Computed values

1. Sc₅Ag₄In (P4/mmm, #123): DFT (PBEsol) formation energy -0.34 eV per atom
2. LuPt₃Ge (P4mm, #99): r2SCAN meta-GGA mass density 14.95 g/cm³, average nearest-neighbour interatomic distance 2.501 angstrom, cell length a 3.991 angstrom, c lattice constant 5.808 angstrom, mean distance between the lutetium site and the 12 closest atoms 3.114 angstrom